DFT results

Crystal & Space group & Case & Theory & Remark & Result \\
\hline
gas-phase reaction BCl(NMe2)2 → BCl(NMe2) + NMe2 & - & - & a collision-limit estimate on PBE0-D3(BJ) & not checked against measurements & log10 of an upper bound on the high-pressure rate constant in s⁻¹ (200 °C) -28.8; log10 of an upper bound on the high-pressure rate constant in s⁻¹ (300 °C) -20.3; log10 of an upper bound on the high-pressure rate constant in s⁻¹ (400 °C) -14.3 \\
a 5-layer stack of BN in Ab Bc Ab Ca Ac stacking & - & sites lettered from the bottom, anions in capitals & LDA & not checked against measurements & spacing between the facing atomic planes of layers 1 and 2 (from the bottom) 3.226 Å; spacing between the facing atomic planes of layers 2 and 3 (from the bottom) 3.232 Å; spacing between the facing atomic planes of layers 3 and 4 (from the bottom) 3.228 Å; spacing between the facing atomic planes of layers 4 and 5 (from the bottom) 3.248 Å \\
(2×1) Si(001) with H termination everywhere else & - & band of the Ge-H stretch of GeH bonded to Ge and two Si (2 modes per cell) at the reacting site after the step Cl* + H* → HCl(g) (with one atom from each of two neighbouring top atoms that aren't dimerised (GeH-Cl and GeH-H); each site atom also has an outer H), cell area 2.4 nm² & rev-vdW-DF2 & the product may have lower forms & harmonic wavenumber (intensity-weighted mean) 1982 cm-1 \\
reaction AsH(SiH$_{3}$)(g) + e⁻ → AsH⁻(g) + SiH$_{3}$(g) & - & - & CCSD(T)//ωB97X-D3(BJ) & not checked against measurements & thermochemical threshold energy at 0 K 1.48 eV \\
amorphous oxide of In and Zn in the atomic ratio 1:5 & - & O atom (bonded to 2 In and 2 Zn; 3.42 Å from the defect) at an O vacancy (charge 0; the missing O was bonded to 3 In; nearest metals In at 1.8 Å, In at 1.9 Å, In at 2.3 Å, Zn at 3.1 Å and Zn at 3.2 Å) & r2SCAN & such values missed their lab check; a learned potential made the glass & quadrupole coupling C_Q of ¹⁷O 3.53 MHz; field-gradient asymmetry η 0.27 \\
β-Si3N4 & P63/m & B on Si's site next to C on N's site, charge +2, C1 symmetry, local vibrational mode: the 2nd highest of 3 & HSE06 at r²SCAN's lattice & - & harmonic wavenumber 1211 cm-1 \\
clean NiAl(110) surface & - & surface Al atom (bonded to 6 Ni and 2 Al, and to Cl of the adsorbate; 0.2 Å above the adsorbate-free surface's top heavy atom; one of 2 alike) beside intact adsorbed InCl3, surface concentration Γ = 1.08 nm⁻² & PBEsol ΔSCF on r²SCAN+rVV10 geometries & its lab check passed, but had no case like this & core-level Al 2p3/2 binding-energy shift (relative to the substrate's own line) 0.46 eV \\
splitting of chemisorbed CH$_{3}$CC into adsorbed CH$_{2}$CC and a hydrogen adatom on Si-terminated TaSi$_{2}$(10-12) & - & - & optB88-vdW//rev-vdW-DF2 & the same calculation in rev-vdW-DF2 missed its lab check & activation barrier from the adsorbed reactant 1.42 eV \\
the transition state in the aqueous cleavage of the Ge-H bond of GeH(GeH3)2-H (a cluster model of germanium) by HF2⁻ & - & 3 further explicit waters, etchant at 1 mol/L, direct path with no adduct; at this point: Ge-F forms, Ge-H breaks and H transfer & B3LYP-D4/C-PCM & - & Ge-H distance (bond to the leaving group) 1.956 Å; magnitude of the imaginary frequency 536 cm-1; Ge-F distance (forming bond) 1.997 Å; angle between the forming bond and the bond to the leaving group 175 degrees \\
reaction MoCp(CO)2(NO)* → MoCp(CO)(NO)* + CO* on Mo(110) precovered with 11.4 O per nm² & - & surface cell area 1.75 nm² & harmonic transition-state theory on r²SCAN+rVV10//rev-vdW-DF2 & the same calculation in rev-vdW-DF2 missed its lab check on clean surfaces' barriers; the layer has a lower arrangement that the search missed; the barrier may be too high, as the path starts above the reactants' lowest state; the layer rearranges into a higher form than its reference, and a lower one may exist & log10 of the reaction probability per collision from the gas (300 °C, if the layer doesn't block it) 0.0 \\
gaseous ClO2 & - & name: chlorine dioxide & PBE0-D3(BJ)//ωB97X-D3(BJ) & this method's mean absolute error is over its lab check's limit & adiabatic electron affinity 1.94 eV \\
aqueous cleavage of the Si-O bond of Si(OH)2(O⁻)-OSiH3 (a cluster model of SiO2 in an alkali) by water (helped by H3PO4) & - & extra explicit waters: 3, etchant: 1 M, mechanism: associative & B3LYP-D4/C-PCM & this method missed its lab check & Gibbs energy rise at 25 °C (between the two points that set ωB97M-V's barrier) 76.2 kJ/mol \\
sinoite (Si$_{2}$N$_{2}$O) & - & Al–vacancy complex (Al$_{\mathrm{Si}}$–v$_{\mathrm{N}}$), charge +1, spin 1/2, about C1 symmetry, nucleus: N with 3 Si at 1.69 to 1.75 Å, 3.23 Å from the atom with the most spin & PBEsol on HSE06 geometries & this charge is never the stable one; not fully relaxed & isotropic ¹⁴N hyperfine coupling a 8.10 MHz; axial ¹⁴N hyperfine coupling b (A∥ = a + 2b) 4.79 MHz; quadrupole coupling eQVzz/h of ¹⁴N -1.63 MHz; net spin on the atom (in its Voronoi cell) 0.091 electrons \\
ZnInGaO$_{4}$ & R3m & Ge on the Ga site (Ge$_{\mathrm{Ga}}$), ordered structure, charge state +1, phonon-carrier scattering neglected, defect concentration 1×10²⁰ cm⁻³, directionally averaged & PBEsol (partly with r²SCAN force constants) + T-matrix and Boltzmann transport & the same calculation in r2SCAN missed its lab check on dopants that give free carriers; the defect's scattering is probably a little low; the real, disordered material conducts heat much less well & lattice thermal conductivity at 200 K 39.5 W/(m K); lattice thermal conductivity at 400 K 15.9 W/(m K); lattice thermal conductivity at 600 K 9.90 W/(m K) \\
amorphous HfSiO4 & - & one H2 molecule & PBE0-D3(BJ) on r²SCAN+rVV10 geometries & not checked against measurements; a learned potential made the glass & solution energy at the lowest site (from the free gas, negative if bound, median over 5 cells) -0.19 eV \\
bare monoclinic WO3(001) & - & ordered monolayer of the phosphonic acid C11H25O3P (R-PO(OH)2 → RPO3H* + H*, R = undecyl, H* on a surface anion) & BEEF-vdW on rev-vdW-DF2 geometries & this kind of calculation missed its lab check; at one density or more, protons moved, so the layer isn't quite the equation's product & packing density with the lowest energy per molecule (out of 1.84 and 3.69) 1.84 molecules/nm² \\
4H-SiC(0001), with one OH on each top Si atom, after replacing 6.1 OH per nm² by F & - & 0.98 nm² cell & HSE06//r²SCAN+rVV10 & on the hexagonally stacked one of this polytype's two terraces; r2SCAN+rVV10 missed its lab check on level shifts; the starting surface has a lower form & shift of the vacuum level from the unmodified surface (against the potential deep in the slab) 0.91 eV \\
Ge-Ge bond cleavage by H$_{3}$PO$_{4}$ in the germanium cluster model GeH$_{2}$(GeH$_{3}$)-GeH$_{3}$ in water & - & explicit solvation by 3 extra waters, 1 molar etchant, direct channel, not via an adduct & PBE0-D3(BJ)/SMD//B3LYP-D4 & this method missed its lab check; in ωB97M-V/SMD it lies below a neighboring minimum, so is no barrier from that side & Gibbs energy of the second transition state relative to the separated reactants (H transfer, 25 °C) 146.9 kJ/mol \\
2H-MoS$_{2}$ & P6$_{3}$/mmc & B on the Mo site (B$_{\mathrm{Mo}}$) & r²SCAN+rVV10 with HSE06 band edges & such peaks were too low in GaN; this method missed its lab check on levels & emission peak if radiative (electron capture at charge 0) 1.01 eV \\
the aqueous equilibrium [Cu(H2O)4]⁺ + NH2OH ⇌ [Cu(NH2OH)(H2O)3]⁺ + H2O & - & ligand, in any protonation state: hydroxylamine & r²SCAN-D4/SMD//B3LYP-D4 with 12 explicit outer waters & the same calculation in ωB97M-V/SMD missed its lab check; the method's mean absolute error on like measurements is 1.9 log units & log10 of the binding constant at 25 °C 6.5 \\
the reaction SiF* + H* → HF* + Si* on Rh(111) & - & - & r²SCAN+rVV10//rev-vdW-DF2 & not checked against measurements; the slab's lower magnetic state isn't used & reaction energy (each species adsorbed separately) 2.21 eV \\
amorphous SiO2 with 4.1 OH per nm² & - & (cyclopentadienyl)tris(dimethylamido)hafnium adsorbed on a full inhibitor layer of (dimethylamino)trimethylsilane (bound by SiMe3(NMe2) + H* → SiC3H9* + C2H7N; 2.8 per nm²), less one molecule per cell,, 1.45 nm² cell & transition-state theory on rev-vdW-DF2//r²SCAN+rVV10 & not checked against measurements; one patch of a glass that a learned potential made; the slab has a lower form; with estimated vibrations & log10 of the rate constant of molecular desorption in s⁻¹ (150 °C) 12.2 \\
gas-phase ion-pair dissociation e⁻ + HfCl$_{3}$(OAc) → HfCl$_{2}$(OAc)⁺ + Cl⁻ + e⁻ & - & - & PBE0-D3(BJ)//ωB97X-D3(BJ) & not checked against measurements & thermochemical threshold energy at 0 K 7.93 eV \\
amorphous oxide of In and Zn in the atomic ratio 1:3 & - & O atom (bonded to 2 In and 2 Zn; 3.89 Å from the defect) at an O vacancy holding two H (charge +2; as one H on metal and a hydroxyl; the missing O was bonded to 1 In and 3 Zn; nearest metals Zn at 2.0 Å, Zn at 2.3 Å, Zn at 2.4 Å, In at 2.4 Å and Zn at 3.2 Å) & HSE06 on r²SCAN geometries & such values missed their lab check; a learned potential made the glass & quadrupole coupling C_Q of ¹⁷O 3.95 MHz \\